Simulation summary

fluorinated (001)-oriented m-HfO2 slab with 7.6 bridge-bonded F atoms per nm², surface Hf atom (bonded to 4 O and 2 F, and to Br of the adsorbate; 0.9 Å below the adsorbate-free surface's top heavy atom) beside reacted HBr (split into Br (on Hf) and H (on O)), coverage 0.95 per nm² by r2SCAN ΔSCF on r2SCAN+rVV10 geometries (remark: its lab check passed, but had no case like this; one of several forms of this termination; the surface is metastable, as it has a lower form; other products may be lower; less sure for a transition metal in a compound) -> binding energy offset of the hafnium 4f7/2 photoemission peak from the substrate's own peak 0.46 eV, initial-state component of the Hf 4f7/2 binding energy shift with respect to the substrate line 0.28 eV, relaxation contribution to the Hf 4f7/2 chemical shift with respect to the substrate peak 0.18 eV